r2SCAN gives CmZr2F12 (C2/m, #12) an average QTAIM atomic volume of Cm of 14.0 Å3, an average Bader volume per Zr atom of 9.5 Å3 and an average Bader volume per F atom of 13.5 Å3. r2SCAN predicts that Hg2Cd (I4/mmm) has an average Bader volume per Hg atom of 25.4 Å3 and an average Bader volume per Cd atom of 20.8 Å3. r2SCAN predicts that HfVCo (Amm2) has an average Bader volume per Hf atom of 14.6 Å3, an average Bader volume per V atom of 13.5 Å3 and an average Bader volume per Co atom of 15.8 Å3. r2SCAN gives NaGaO2 (R-3m) an average Bader volume per Na atom of 7.5 Å3, an average Bader volume per Ga atom of 7.2 Å3 and an average Bader volume per O atom of 13.1 Å3. r2SCAN predicts that intermetallic Sr6Mg23 (Fm-3m, #225) has an average Bader volume per Sr atom of 25.6 Å3 and an average Bader volume per Mg atom of 28.5 Å3. r²SCAN+rVV10 gives CuAsSe2 (Cm, #8) an average Bader volume per Cu atom of 16.4 Å3, an average Bader volume per As atom of 21.4 Å3 and an average Bader volume per Se atom of 29.1 Å3. r2SCAN predicts that SrRh6Ge3Si (P-6m2, #187) has an average Bader volume per Sr atom of 16.3 Å3, an average Bader volume per Rh atom of 16.8 Å3, an average Bader volume per Ge atom of 14.4 Å3 and an average Bader volume per Si atom of 9.4 Å3. r2SCAN gives manganese gallium chromium sulfide (MnGaCr4S8) (F-43m, #216) an average Bader volume per Mn atom of 13.7 Å3, an average Bader volume per Ga atom of 13.8 Å3, an average Bader volume per Cr atom of 9.8 Å3 and an average Bader volume per S atom of 23.5 Å3. r2SCAN gives tantalum manganese germanide (TaMnGe) (P-62m, #189) an average Bader volume per Ta atom of 15.4 Å3, an average Bader volume per Mn atom of 12.0 Å3 and an average Bader volume per Ge atom of 17.5 Å3. r2SCAN predicts that Sr2PdAu3Ge4 (P-4m2) has an average Bader volume per Sr atom of 18.7 Å3, an average Bader volume per Pd atom of 21.3 Å3, an average Bader volume per Au atom of 25.5 Å3 and an average Bader volume per Ge atom of 19.0 Å3. r2SCAN gives yttrium chromium boride (YCrB4) (Pbam, #55) an average Bader volume per Y atom of 12.5 Å3, an average Bader volume per Cr atom of 9.6 Å3 and an average Bader volume per B atom of 9.2 Å3. r2SCAN gives CrIr5P (P4/mmm) an average Bader volume per Cr atom of 8.8 Å3, an average Bader volume per Ir atom of 15.8 Å3 and an average Bader volume per P atom of 10.4 Å3. r²SCAN+rVV10 gives C16H12FeN6S4 (P21/c, #14) an average Bader volume per Fe atom of 9.4 Å3, an average Bader volume per C atom of 10.7 Å3, an average Bader volume per N atom of 17.5 Å3, an average Bader volume per H atom of 5.4 Å3 and an average Bader volume per S atom of 28.6 Å3. r²SCAN+rVV10 predicts that C10H10BrNS (P-1, #2) has an average Bader volume per C atom of 10.8 Å3, an average Bader volume per H atom of 5.8 Å3, an average Bader volume per N atom of 11.0 Å3, an average Bader volume per S atom of 25.0 Å3 and an average Bader volume per Br atom of 41.7 Å3. r2SCAN predicts that LaIrGeP (P4/nmm, #129) has an average Bader volume per La atom of 21.2 Å3, an average Bader volume per Ir atom of 21.4 Å3, an average Bader volume per Ge atom of 13.8 Å3 and an average Bader volume per P atom of 27.3 Å3. r2SCAN gives intermetallic Cr5Rh (Cmmm, #65) an average Bader volume per Cr atom of 12.4 Å3 and an average Bader volume per Rh atom of 18.3 Å3.